gas-phase reaction Pb(NMe2)4 → Pb(NMe2)3 + NMe2
functional: a collision-limit estimate on CCSD(T)//PBE0-D3(BJ)
remark: not checked against measurements; the program warned about an electronic state
log₁₀ of the upper-bound high-pressure-limit rate coefficient in s⁻¹ at 200 °C: 9.1
log₁₀ of the upper-bound high-pressure-limit rate coefficient in s⁻¹ at 300 °C: 11.2
log₁₀ of the upper-bound high-pressure-limit rate coefficient in s⁻¹ at 400 °C: 12.7

the gas-phase reaction [Sc(SiH3)3]2 → 2 Sc(SiH3)3
functional: a collision-limit estimate on CCSD(T)//PBE0-D3(BJ)
remark: not checked against measurements
log₁₀ of the upper-bound high-pressure-limit rate coefficient in s⁻¹ at 200 °C: -18.3
log₁₀ of the upper-bound high-pressure-limit rate coefficient in s⁻¹ at 300 °C: -11.3
log₁₀ of the upper-bound high-pressure-limit rate coefficient in s⁻¹ at 400 °C: -6.5

gas-phase reaction Ta(SiH3)F4 → Ta(SiH3)F3 + F
functional: a collision-limit estimate on PBE0-D3(BJ)
remark: not checked against measurements
log₁₀ of the upper-bound high-pressure-limit rate coefficient in s⁻¹ at 200 °C: -44.6
log₁₀ of the upper-bound high-pressure-limit rate coefficient in s⁻¹ at 300 °C: -33.7
log₁₀ of the upper-bound high-pressure-limit rate coefficient in s⁻¹ at 400 °C: -26.1

the gas-phase reaction WMeF5 → WF5 + Me
functional: a collision-limit estimate on r2SCAN-D4//PBE0-D3(BJ)
remark: not checked against measurements
log₁₀ of the upper-bound high-pressure-limit rate coefficient in s⁻¹ at 300 °C: -0.2
log₁₀ of the upper-bound high-pressure-limit rate coefficient in s⁻¹ at 400 °C: 2.5

the gas-phase reaction WOCl4(NH3) → WOCl4 + NH3
functional: a collision-limit estimate on CCSD(T)//PBE0-D3(BJ)
remark: not checked against measurements
log₁₀ of the upper-bound high-pressure-limit rate coefficient in s⁻¹ at 200 °C: 6.7
log₁₀ of the upper-bound high-pressure-limit rate coefficient in s⁻¹ at 300 °C: 8.5
log₁₀ of the upper-bound high-pressure-limit rate coefficient in s⁻¹ at 400 °C: 9.7

the gas-phase reaction Ru(CO)4(PF3) → Ru(CO)4 + PF3
functional: a collision-limit estimate on PBE0-D3(BJ)
remark: not checked against measurements
log₁₀ of the upper-bound high-pressure-limit rate coefficient in s⁻¹ at 200 °C: 2.9
log₁₀ of the upper-bound high-pressure-limit rate coefficient in s⁻¹ at 300 °C: 5.7
log₁₀ of the upper-bound high-pressure-limit rate coefficient in s⁻¹ at 400 °C: 7.6

gas-phase reaction Ti(OMe)3(OSiMe3) → Ti(OMe)3 + OSiMe3
functional: a collision-limit estimate on r2SCAN-D4//PBE0-D3(BJ)
remark: not checked against measurements
log₁₀ of the upper-bound high-pressure-limit rate coefficient in s⁻¹ at 200 °C: -32.2
log₁₀ of the upper-bound high-pressure-limit rate coefficient in s⁻¹ at 300 °C: -23.0
log₁₀ of the upper-bound high-pressure-limit rate coefficient in s⁻¹ at 400 °C: -16.6

gas-phase reaction CuCp(NCMe) → CuCp + MeCN, NCMe: acetonitrile
functional: a collision-limit estimate on CCSD(T)//PBE0-D3(BJ)
remark: not checked against measurements
log₁₀ of the upper-bound high-pressure-limit rate coefficient in s⁻¹ at 200 °C: -0.7
log₁₀ of the upper-bound high-pressure-limit rate coefficient in s⁻¹ at 300 °C: 2.4
log₁₀ of the upper-bound high-pressure-limit rate coefficient in s⁻¹ at 400 °C: 4.6

gas-phase reaction Ga(SiH3)Cl2 → Ga(SiH3)Cl + Cl
functional: a collision-limit estimate on r2SCAN-D4//PBE0-D3(BJ)
remark: not checked against measurements
log₁₀ of the upper-bound high-pressure-limit rate coefficient in s⁻¹ at 200 °C: -28.2
log₁₀ of the upper-bound high-pressure-limit rate coefficient in s⁻¹ at 300 °C: -20.3
log₁₀ of the upper-bound high-pressure-limit rate coefficient in s⁻¹ at 400 °C: -14.7

gas-phase reaction Os(CO)4 → Os(CO)3 + CO
functional: a collision-limit estimate on CCSD(T)//PBE0-D3(BJ)
remark: not checked against measurements
log₁₀ of the upper-bound high-pressure-limit rate coefficient in s⁻¹ at 200 °C: -3.0
log₁₀ of the upper-bound high-pressure-limit rate coefficient in s⁻¹ at 300 °C: 0.7
log₁₀ of the upper-bound high-pressure-limit rate coefficient in s⁻¹ at 400 °C: 3.4

gas-phase reaction [Sr(OMe)2]2 → 2 Sr(OMe)2
functional: a collision-limit estimate on ωB97M(2)//PBE0-D3(BJ)
remark: not checked against measurements
log₁₀ of the upper-bound high-pressure-limit rate coefficient in s⁻¹ at 300 °C: -2.4
log₁₀ of the upper-bound high-pressure-limit rate coefficient in s⁻¹ at 400 °C: 0.9